Calculated properties

ScZr2Ru4Ga in R-3m by DFT (r2SCAN) -> mean Bader charge on scandium atoms 1.51 e, mean Bader charge on zirconium atoms 1.54 e, mean Bader charge on ruthenium atoms -1.20 e, mean Bader charge on gallium atoms 0.21 e
Mg5NiPt6 in Immm, #71 by DFT (r2SCAN) -> mean Bader charge on magnesium atoms 1.62 e, mean Bader charge on nickel atoms 0.28 e, mean Bader charge on platinum atoms -1.40 e
Pd2AuSb in P4/mmm by DFT (r2SCAN) -> mean Bader charge on palladium atoms -0.16 e, mean Bader charge on gold atoms -0.26 e, mean Bader charge on antimony atoms 0.57 e
Ba3NbAs4 in Pnma, #62 by r²SCAN+rVV10 -> mean Bader charge on barium atoms 1.32 e, mean Bader charge on niobium atoms 1.21 e, mean Bader charge on arsenic atoms -1.29 e
Au5Zn3 in Cmmm by DFT (r2SCAN) -> mean Bader charge on gold atoms -0.39 e, mean Bader charge on zinc atoms 0.66 e
Ca6N3HBr2 in P-3m1, #164 by DFT (r2SCAN) -> mean Bader charge on calcium atoms 1.43 e, mean Bader charge on nitrogen atoms -2.03 e, mean Bader charge on hydrogen atoms -0.82 e, mean Bader charge on bromine atoms -0.84 e
KPuO(AsO4) in C2/c, #15 by r²SCAN+U -> mean Bader charge on potassium atoms 0.87 e, mean Bader charge on plutonium atoms 2.52 e, mean Bader charge on arsenic atoms 2.83 e, mean Bader charge on oxygen atoms -1.25 e
DyNi2B2 in C2/c, #15 by DFT (r2SCAN) -> mean Bader charge on dysprosium atoms 1.66 e, mean Bader charge on nickel atoms -0.31 e, mean Bader charge on boron atoms -0.53 e
SrZn2Al2 in I4/mmm, #139 by DFT (r2SCAN) -> mean Bader charge on strontium atoms 1.34 e, mean Bader charge on zinc atoms -1.19 e, mean Bader charge on aluminum atoms 0.52 e
AgScCl4 in C2/m by r²SCAN+rVV10 -> mean Bader charge on silver atoms 0.62 e, mean Bader charge on scandium atoms 2.02 e, mean Bader charge on chlorine atoms -0.66 e
CaY2PtO6 in P2_1/c, #14 by DFT (r2SCAN) -> mean Bader charge on calcium atoms 1.54 e, mean Bader charge on yttrium atoms 2.23 e, mean Bader charge on platinum atoms 1.57 e, mean Bader charge on oxygen atoms -1.26 e
Ag3Mg2P5O16 in P2/c by DFT (r2SCAN) -> mean Bader charge on silver atoms 0.73 e, mean Bader charge on magnesium atoms 1.79 e, mean Bader charge on phosphorus atoms 3.88 e, mean Bader charge on oxygen atoms -1.57 e
Nb4Co2N in Fd-3m, #227 by DFT (r2SCAN) -> mean Bader charge on niobium atoms 0.91 e, mean Bader charge on cobalt atoms -0.92 e, mean Bader charge on nitrogen atoms -1.78 e
MgTi2O5 in Cmc2_1, #36 by DFT (r2SCAN) -> mean Bader charge on magnesium atoms 1.76 e, mean Bader charge on titanium atoms 2.35 e, mean Bader charge on oxygen atoms -1.29 e
LiBiO2 in P4/nmm by r²SCAN+rVV10 -> mean Bader charge on lithium atoms 0.89 e, mean Bader charge on bismuth atoms 1.78 e, mean Bader charge on oxygen atoms -1.33 e
TiRhPd2 in P4/mmm, #123 by DFT (r2SCAN) -> mean Bader charge on titanium atoms 1.57 e, mean Bader charge on rhodium atoms -0.54 e, mean Bader charge on palladium atoms -0.52 e